Task: estimate the RPBE result for tungsten diphosphide (100) (space group No. 12) (thickness t = 11.1 Å).
Answer: work function Φ 4.6 eV

Task: estimate the HSE06 result for chalcopyrite silver indium selenide (110) (space group No. 122) (thickness t = 8.8 Å).
Answer: electron affinity 4.4 eV

Q: What does PBE give for FeCo2Ni (space group No. 123)?
A: The density of electronic states g(E) within roughly 0.4 eV on either side of the Fermi level is 0.959 states/eV per atom, the spin polarization near EF is -54.47 % and the maximum local spin moment is 2.669 Bohr magnetons.

Q: What does PBE give for NbWMo (001) (space group No. 63) (thickness t = 11.4 Å)?
A: The surface formation energy is 2.8 J/m².